When a (101)-oriented surface of W5Si3 (pentatungsten trisilicide) (I4/mcm, No. 140) is calculated with r²SCAN, the surface energy is 2.3 J/m^2.

When Sn3O4 (tritin tetroxide) (P21/c, No. 14) is calculated with r2SCAN, with a core hole, the mean O 1s core-level binding energy from core-hole calculations is 529.17 eV and the range of O 1s core-level binding energies across sites is 0.05 eV.

When β-Ti3Au (Pm-3n) is calculated with r²SCAN, the transport spin polarisation P_t (negative for minority spin) is 0.00 %, the minimum plasma frequency over all directions is 2.56 eV, the maximum plasma frequency over all directions is 2.56 eV, the electron mean free path–resistivity product λρ_0 is 17.5 10⁻¹⁶ Ω m², the resistivity–mean free path product along the most favorable axis is 17.5 10⁻¹⁶ Ω m² and the ρλ along the worst axis is 17.5 10⁻¹⁶ Ω m².

We ran r²SCAN on CuAlGeSe4 (I-4, No. 82) and found that its elastic shear modulus is 28 GPa and its Young's modulus E is 70 GPa.

When Cu2MgGeSe4 (I-42m) is calculated with HSE06, the calculated band-gap energy is 1.2 eV.

We ran r²SCAN on GaZr3N2 (P63/mmc, No. 194) and found that its elastic shear modulus is 114 GPa and its Young's modulus E is 283 GPa.

When a (110)-oriented surface of Hf4Al5 (I4/mmm, No. 139) is calculated with r²SCAN, the surface energy is 1.9 J/m^2.

When La3ZnCl3 (I4132, No. 214) is calculated with r2SCAN+rVV10, the ΔE_f is -1.7 eV per atom.

We ran r²SCAN on a (031)-oriented surface of TmMn6Al6 (Imm2, No. 44) and found that its surface energy is 1.7 J/m^2.

We ran Boltzmann equation in r2SCAN+rVV10, with Na's mass set to 39.1 on Na2ZnSe2 (Ibam, No. 72) (temperature: 300, mass of: Na, mass: 39.1) and found that its share of κ_lat due to interband phonon tunnelling at 300 K (r2SCAN, Boltzmann equation, mass substitution on one element) is 15.68 %, its Γ_4ph/Γ_total of heat-carrying phonons at 300 K (r2SCAN, BTE, mass of one element changed) is 15.7 %, its phonon mean free path at 50% cumulative lattice thermal conductivity at 300 K (BTE, r2SCAN, one element's mass changed) is 13.4 nm, its r2SCAN phonon thermal conductivity in the a direction at 300 K from Boltzmann transport theory with one element's mass artificially altered is 1.36 W/m·K, its κ_l,b (300 K, BTE, r2SCAN, mass substitution on one element) is 0.93 W/m·K and its lattice thermal conductivity along the c axis at 300 K (BTE, r2SCAN, one element's mass modified) is 1.15 W/m·K.

When a (0001)-oriented surface of La6ZnSi2 (P-62m, No. 189) is calculated with r²SCAN, the surface energy is 0.8 J/m^2.

When monoclinic Nb6C5 (C2/m) is calculated with r²SCAN, the ΔE_f is -0.7 eV per atom.

We ran r²SCAN on Sc3ZrO (P4/mmm, No. 123) and found that its average volume per atom is 19 A^3/atom.

When orthorhombic silicon diarsenide is calculated with perturbation theory (r2SCAN), the ion-clamped dielectric constant passed to AMSET is 10.4.

When NbSi2 (P6222) is measured, the work function is 4.34 eV. We ran r²SCAN on the (22-43) surface of C40 NbSi2 (P6222) and found that its work function Φ is 4.4 eV.

We ran derived from displacements and Berry phases for the dielectric response (r2SCAN+U) on Gd4Mo4O11 (Pbam, No. 55) and found that its average polar-mode frequency ⟨ω⟩ is 154 cm⁻¹.

We ran r²SCAN on Cu4TiTe4 (I-42m, No. 121) and found that its high-frequency dielectric constant ε_∞ (r2SCAN) is 11.85.

We ran r²SCAN on Cu4Zn3Ga (P4/mmm, No. 123) and found that its bulk modulus K is 134 GPa.

We ran strained cells' stresses (r2SCAN+U) on BaCu2O2 (I41/amd, No. 141) and found that its longitudinal elastic constant c_l (input to AMSET) is 107 GPa.

We ran r²SCAN on SmNbB4 (P6/mmm) and found that its average volume per atom is 11 A^3/atom.

We ran isotropic Eliashberg theory in r2SCAN on DyAgTl2 (I4/mmm, No. 139) and found that its isotropic Migdal–Eliashberg critical temperature is 0.4 K.

We ran r²SCAN on K4RuO5 (C2) and found that its ΔE_f is -1.5 eV per atom.

We ran r²SCAN on Rb4Au7Sn2 (R-3m, No. 166) and found that its ΔE_f is -0.4 eV per atom.

When a (30-32)-oriented surface of ZrCoSn (P-62m, No. 189) is calculated with r²SCAN, the work function Φ is 4.1 eV.